| Formula | Symmetry | Case | Method | Remark | Result |
|---|---|---|---|---|---|
| short-circuited Ru(0001)/HfO2(111)/Ru(0001) capacitor with a polar Pca2_1 film | - | 6 cation planes thick, hcp Ru strained to fit the film, abrupt single-domain model, polarization counted from cubic fluorite, with 1/2 H added for each outermost cation at its top interface, polarized toward the top interface | r2SCAN+rVV10 | not checked against measurements | mid-film out-of-plane polarization as a fraction of the bulk value 106 % |
| H2* → 2 H* on Al/Rh-terminated RhAl(110) at 6.9 Cl nm⁻² precoverage | - | surface cell area 1.01 nm² | harmonic transition-state theory on rev-vdW-DF2 | this method missed its lab check on clean surfaces' barriers; any barrier to entering the layer is left out | common logarithm of the reaction probability per surface collision from the gas phase at 300 °C, layer blocking not included -0.1 |
| rhombohedral ZnInGaO4 | R3m, #160 | B atom occupying an O lattice site, ordered model, O site with 3×Ga + 1×Zn coordination, q = +3 e, B moves off the site into a vacancy-plus-interstitial-like geometry, carrier scattering neglected, 1×10²⁰ defects per cm³, average over directions | r2SCAN + T-matrix and Boltzmann transport | this method missed its lab check on dopants that give free carriers; the defect's scattering is probably a little low; the real, disordered material conducts heat much less well; its structure depends on the supercell's size | phonon thermal conductivity kph at room temperature for a Casimir length of 20 nm 3.85 W/mK; phonon thermal conductivity kph at room temperature for a Casimir length of 100 nm 5.73 W/mK; phonon thermal conductivity kph at room temperature for a Casimir length of 1000 nm 9.03 W/mK |
| reaction Ni(CH2CHCH2)(Cp)* → Ni(CH2CHCH)(Cp)* + H* on Ni-terminated δ-Ni2Si(100) (axes b < a < c) precovered with 7.6 H per nm² | - | surface cell area 1.05 nm² | r2SCAN+rVV10//rev-vdW-DF2 | the same calculation in rev-vdW-DF2 missed its lab check on clean surfaces' barriers; the layer rearranges into a higher form than its reference, and a lower one may exist; an adsorbate's ring lies on the surface, and has nearly left its metal; the barrier may be too high, as the path starts above the reactants' lowest state | reaction barrier measured from the adsorbed reactant 1.02 eV |